First-principles data

Calculations on AuAg (space group P21/m) (on the lattice of AuIn) with HSE06 yield a computed band-gap energy of 0.00 eV.
With DD-RSH-CAM, we obtain for C4H12F4O2Se2Pb2 (space group P-1) (at 4.5 GPa) a computed band-gap energy of 6.59 eV.
Calculations on weberite-type NbLa3O7 (space group Pnma) (+2.4% (100) biaxial strain) with HSE06 yield a computed band-gap energy of 4.53 eV. In the lab, unstrained NbLa3O7 (phase not stated) shows a band gap of 3.9 eV (powder).
With LDA, we obtain for AuAgSn4 (space group P4/mmm) a computed band-gap energy of 0.00 eV.
With PBEsol, we obtain for WMo11 (space group Immm) (+1.8% shear strain between [001] and [010]) a computed band-gap energy of 0.00 eV.
Calculations on Cd8SeS3Te4 (space group C2) (on the lattice of Hg8SeS3Te4) with r²SCAN-L yield a computed band-gap energy of 0.93 eV.
Calculations on SiC (space group P3m1) (+0.75% shear strain between [11-20] and [0001]) with GFN1-xTB (tight binding) yield a computed band-gap energy of 2.21 eV. Measurements on unstrained SiC (hexagonal, P63mc) find a band gap of 3.26 eV.
With PBE0@PBE, we obtain for orthorhombic Sn3HfO8 (space group Cmmm) (-0.75% (100) biaxial strain) a computed band-gap energy of 4.52 eV.